Calculated properties

PW91 predicts that hafnium zirconium nitride (HfZrN₂) [P4/nmm, No. 129] ((001) in-plane biaxial strain of +2%) has a density of states within about 0.2 eV of the Fermi level of 0.321 states/eV per atom.
PW91 predicts that SrAl2Si2 [P-3m1] has a density of states within about 0.2 eV of the Fermi level of 0.130 states/eV per atom.
TPSS gives rhenium cobalt germanide (ReCoGe₂) [P2₁, No. 4] (with the lattice vectors of ReCoSi₂) a density of states within about 0.2 eV of the Fermi level of 0.410 states/eV per atom.
DFT-LDA gives the Ni-Ga compound Ni₃Ga₄ [C2/m, No. 12] (strained +1.5% in shear between [010] and [100]) a density of states within about 0.2 eV of the Fermi level of 0.459 states/eV per atom.
DFT (PBEsol) gives the Fe-Co compound Fe₇Co [Im-3m, No. 229] (biaxially strained by +2% in the (001) plane, cell otherwise fixed) a density of states within about 0.2 eV of the Fermi level of 0.780 states/eV per atom, a spin polarisation near the Fermi level of 27.29 %, a largest spin moment on one atom of 2.412 μB, an energy relative to the unstrained cell of 11.28 meV/atom and a mean in-plane stress, positive in tension of 8.244 GPa.
rVV10 predicts that TaSi₂C₃ [P3m1, No. 156] has a density of states within about 0.2 eV of the Fermi level of 0.394 states/eV per atom.
WC predicts that Pt2Mo-type VNi₂ (uniaxial strain ∥ [100]: -1%) has a density of states within about 0.2 eV of the Fermi level of 0.841 states/eV per atom and a mean Fermi velocity of 3.576 10⁵ m/s.
DFT (PBE) predicts that Pt₄GeSn [P-6m2, No. 187] has a density of states within about 0.2 eV of the Fermi level of 0.525 states/eV per atom.
DFT (PBEsol) gives rock-salt TiN [Fm-3m] (+1.5% biaxial strain in the (110) plane) a density of states within about 0.2 eV of the Fermi level of 0.433 states/eV per atom and a mean Fermi velocity of 6.893 10⁵ m/s.
DFT (PBEsol) gives CsCu4Se3 [P4/mmm] a density of states within about 0.2 eV of the Fermi level of 0.415 states/eV per atom.
r2SCAN meta-GGA gives cobalt nickel germanide (CoNiGe) [P3m1, No. 156] a density of states within about 0.2 eV of the Fermi level of 0.516 states/eV per atom, a spin polarisation near the Fermi level of -14.38 % and a largest spin moment on one atom of 1.214 μB.
DFT-LDA gives B₅N₃P₂ [R3m, No. 160] a density of states within about 0.2 eV of the Fermi level of 0.057 states/eV per atom.
r²SCAN+D3(BJ) predicts that bismuth telluride (Bi₂Te) [P4/nmm, No. 129] (external pressure of 0.5 GPa) has a density of states within about 0.2 eV of the Fermi level of 0.537 states/eV per atom.
r2SCAN meta-GGA gives Mn2FePtZn4 [Pmmm] a density of states within about 0.2 eV of the Fermi level of 0.426 states/eV per atom, a spin polarisation near the Fermi level of -39.88 % and a largest spin moment on one atom of 3.770 μB.
DFT (PBEsol) predicts that the Y-Zn compound YZn₅ [P6/mmm, No. 191] has a density of states within about 0.2 eV of the Fermi level of 0.316 states/eV per atom.
DFT (PBE) predicts that the Nb-Co-Al compound NbCo₂Al [P4/mmm, No. 123] has a density of states within about 0.2 eV of the Fermi level of 0.751 states/eV per atom and a mean Fermi velocity of 3.754 10⁵ m/s.
DFT (PBE) gives the Ag-Sn compound AgSn [R-3m, No. 166] a density of states within about 0.2 eV of the Fermi level of 0.344 states/eV per atom.
DFT-LDA predicts that a sheet of YZrCl2 (+3.6% biaxial strain in its plane) has a density of states within about 0.2 eV of the Fermi level of 0.971 states/eV per atom.
PW91 predicts that silver copper nickel germanide (Ag₄CuNiGe₂) [Pmm2, No. 25] has a density of states within about 0.2 eV of the Fermi level of 0.352 states/eV per atom.
PBE+D3 predicts that Cu₃BiPAs₂ [P-6m2, No. 187] has a density of states within about 0.2 eV of the Fermi level of 0.720 states/eV per atom.
RPBE gives the Ru-Ir compound RuIr [P-6m2, No. 187] a density of states within about 0.2 eV of the Fermi level of 0.868 states/eV per atom and a mean Fermi velocity of 5.606 10⁵ m/s.
rev-vdW-DF2 gives titanium niobium aluminum carbide (TiNbAlC) [P-6m2, No. 187] ((0001) in-plane biaxial strain of -0.8%) a density of states within about 0.2 eV of the Fermi level of 0.329 states/eV per atom, an energy relative to the unstrained cell of 1.973 meV/atom and a mean in-plane stress, positive in tension of -2.874 GPa.
DFT (PBE) gives CuGe₃Te₄ [Cmmm, No. 65] (external pressure of 8 GPa) a density of states within about 0.2 eV of the Fermi level of 0.352 states/eV per atom.
DFT-LDA gives Ni6GaBi [Pmm2] (+4.5% biaxial strain in the (010) plane, other dimensions held) (remark: doubtful) a density of states within about 0.2 eV of the Fermi level of 1.007 states/eV per atom.
optB88-vdW predicts that Mg₄As₂S [P4/mmm, No. 123] has a density of states within about 0.2 eV of the Fermi level of 0.401 states/eV per atom.
r2SCAN meta-GGA gives ZrTi3Si2Ge2 [Pm] (-0.8% biaxial strain in the (010) plane) a density of states within about 0.2 eV of the Fermi level of 0.395 states/eV per atom, an energy relative to the unstrained cell of 1.887 meV/atom and a mean in-plane stress, positive in tension of -2.277 GPa.
r2SCAN meta-GGA gives the Ag-Mg-Au-Sn compound AgMgAuSn [F-43m, No. 216] a density of states within about 0.2 eV of the Fermi level of 0.282 states/eV per atom and a mean Fermi velocity of 9.101 10⁵ m/s.
DFT-LDA predicts that the Ru-Cu-Al compound RuCuAl₄ [P4/mmm, No. 123] has a density of states within about 0.2 eV of the Fermi level of 0.347 states/eV per atom.
rev-vdW-DF2 predicts that TiMoS₂Te₂ [P-6m2, No. 187] ((0001) in-plane biaxial strain of +1.5%) has a density of states within about 0.2 eV of the Fermi level of 0.700 states/eV per atom, an energy relative to the unstrained cell of 3.127 meV/atom and a mean in-plane stress, positive in tension of 1.287 GPa.
RPBE predicts that the Ag-Ir-Ni compound AgIr₃Ni₂ [P3m1, No. 156] has a density of states within about 0.2 eV of the Fermi level of 1.287 states/eV per atom, a spin polarisation near the Fermi level of -23.78 % and a largest spin moment on one atom of 0.840 μB.
DFT (PBE) gives the Co-Cu-Al compound CoCuAl₂ [P4/mmm, No. 123] (external pressure of 4 GPa) a density of states within about 0.2 eV of the Fermi level of 0.371 states/eV per atom, a spin polarisation near the Fermi level of 1.99 % and a largest spin moment on one atom of 0.494 μB.
WC gives Bi2TiAlO6 [P4/mmm] a density of states within about 0.2 eV of the Fermi level of 0.283 states/eV per atom.